First-principles data

MgZn2S2Te(100) surface [Imm2, No. 44], film 8.0 angstroms in thickness | DFT (r2SCAN) | computed bandgap: 2.24 eV
Zn2Mo3O8 [P63mc] | MS0 (remark: doubtful: it includes the strain energy of another functional's geometry) | formation energy per atom: -1.84 eV/atom
Ti3InN [Pm-3m], Si substituting for Ti, 1 in 24 | hybrid DFT (HSE06) (remark: doubtful: the moment doesn't fit the electron count, so bands are partly filled on this k-mesh) | computed E_gap (HOMO-LUMO): 0.000 eV | total spin moment ms of the cell: 3.25 μ_B | maximum local spin moment: 0.649 μ_B
Hf3S [I-4, No. 82] | DFT (r2SCAN) | volume per atom: 18.7 Å³ per atom
CaNiCN [P4/nmm], (100) surface, 5.1 Å film | TM (remark: doubtful) | electronic DOS in a window of about ±0.2 eV centered on the Fermi energy: 0.484 states/eV per atom
Au5Ag4Zn4(110) surface [I4/m, No. 87], film 21.3 angstroms in thickness | hybrid DFT (HSE06) | computed bandgap: 0.00 eV
TaMo2Si6(100) surface [C2/m, No. 12], film 17.8 angstroms in thickness | vdW-DF3-opt1 | electronic DOS in a window of about ±0.2 eV centered on the Fermi energy: 0.341 states/eV per atom
BeCdSe2(010) surface [Pmc21, No. 26], film 13.9 angstroms in thickness | r²SCAN+D3(BJ)-ATM | electron affinity: 3.44 eV
InGa2N2As(100) surface [Imm2, No. 44], film 5.2 angstroms in thickness | DFT (r2SCAN) | work function φ: 4.56 eV
Ca2MgWO6(010) surface [P21/c, No. 14], film 11.1 angstroms in thickness | DFT (PBEsol) | surface energy σ: 1.41 J m-2
stannite Cu2ZnSiTe4 [I-42m], Br substituting for Te, 1 in 16 | DFT (PBEsol) (remark: doubtful: the moment doesn't fit the electron count, so bands are partly filled on this k-mesh) | total spin moment ms of the cell: 0.851 μ_B | maximum local spin moment: 0.210 μ_B
Y2CF2(11-20) surface [P-3m1, No. 164], film 10.9 angstroms in thickness | DFT (PBEsol) | surface energy σ: 1.54 J m-2
VAgAl2(110) surface [P4/mmm, No. 123], film 9.7 angstroms in thickness | vdW-DF-C09 (remark: doubtful: it includes the strain energy of another functional's geometry) | surface energy σ: 1.81 J m-2
BaSrBi4S12 [C2/m, No. 12] | DFT (r2SCAN) | volume per atom: 29.2 Å³ per atom
Ga6PAs2Sb3 [P3m1, No. 156], neutral Sb-on-As antisite (site 1 of 2), cell size N_atoms = 36 | AM05 | computed E_gap (HOMO-LUMO): 0.000 eV
MgCd2ZnO4 [C2/m, No. 12], neutral O-site vacancy (next to 3 Cd, 1 Mg and 2 Zn), cell size N_atoms = 32 | hybrid DFT (HSE06) | average outward movement of the atoms coordinating the defect site: -0.033 angstrom | largest displacement magnitude among host-lattice atoms: 0.354 angstrom
AlGaS2Se [Cc, No. 9] | WC | CBM effective mass: 0.30 m_e
YAlO3 [Pnma, No. 62], C-for-O substitution (5-fold site), substituted fraction x = 1/24 | r²SCAN+D3(BJ)-ATM (remark: doubtful: it includes the strain energy of another functional's geometry) | substitutional energy: 9.43 eV
Sc3Bi2Se [C2/m] | r²SCAN-L | electronic DOS in a window of about ±0.4 eV centered on the Fermi energy: 0.480 states/eV per atom
Pd3Pb2Se2 [R-3m], Sb substituting for Pb (6-fold site), 1 in 8 | TM | electronic DOS in a window of about ±0.4 eV centered on the Fermi energy: 0.363 states/eV per atom
Ga4Se3STe2 [Cm, No. 8] | DFT (r2SCAN) | reciprocal of the direction-averaged inverse hole effective mass: 0.502 m_e | G_Hill: 19.58 GPa | Young's modulus E in the Hill approximation: 47.43 GPa | energy relative to the composition-weighted average of Ga2Se2Te and Ga2S2Te in their I41md forms: 0.668 meV per atom | ν_VRH: 0.211 | longitudinal wave velocity of the polycrystalline aggregate: 3.368 km s⁻¹
HfFe4Ge2(100) surface [P42/mnm, No. 136], film 3.5 angstroms in thickness | DFT (PBEsol) | electronic DOS in a window of about ±0.2 eV centered on the Fermi energy: 0.744 states/eV per atom | spin polarization around the Fermi energy: -2.36 % | maximum local spin moment: 2.486 μ_B
MgZrSb2 [P-3m1, No. 164] | PET-OMat-S (machine-learned potential) | formation energy per atom: -0.48 eV/atom
TaCoGe [F-43m, No. 216], Ru-for-Co substitution, substituted fraction x = 1/8 | DFT (LDA) (remark: doubtful: it includes the strain energy of another functional's geometry) | substitutional energy: 1.71 eV